Computed values

## SrGa2Br6 in R3, #146
AMSET (on r2SCAN's bands) results
electron drift mobility in the photodiode: 5.0 cm2/V·s
mobility μp of holes in the photodiode material: 0.8 cm2/V·s

## ZrGeTe4 in Cmc2_1, #36
AMSET (on r2SCAN's bands) results
electron drift mobility in the photodiode: 163.6 cm2/V·s
mobility μp of holes in the photodiode material: 154.6 cm2/V·s

## LaPtI in P213, wavelength: 530, thickness: 600, diameter: 10, bias: 0.5, gap: HSE06, bands: semilocal
AMSET (on r2SCAN's bands) results
electron drift mobility in the photodiode: 5.1 cm2/V·s
mobility μp of holes in the photodiode material: 6.0 cm2/V·s

## irarsite (IrAsS) in P2_13, #198, wavelength: 405, thickness: 2000, diameter: 20, bias: 3, gap: HSE06, bands: semilocal
AMSET (on r2SCAN's bands) results
electron drift mobility in the photodiode: 211.0 cm2/V·s
mobility μp of holes in the photodiode material: 187.2 cm2/V·s

## InAlSeS2 in Cc, #9, wavelength: 193, thickness: 2000, diameter: 80, bias: 5, gap: HSE06, bands: semilocal, electron mobility: 200
a device simulation on DFT inputs results
remark: with an input set by hand
electron drift mobility in the photodiode: 200.0 cm2/V·s

## Mg2CdSe3 in Cc, #9
AMSET (on r2SCAN's bands) results
electron drift mobility in the photodiode: 168.5 cm2/V·s
mobility μp of holes in the photodiode material: 12.1 cm2/V·s

## wallisite (TlPbCuAs2S5)
AMSET (on r2SCAN's bands) results
electron drift mobility in the photodiode: 16.1 cm2/V·s
mobility μp of holes in the photodiode material: 0.9 cm2/V·s

## ScRhTe in F-43m, #216
AMSET (on HSE06's bands) results
electron drift mobility in the photodiode: 155.7 cm2/V·s
mobility μp of holes in the photodiode material: 378.1 cm2/V·s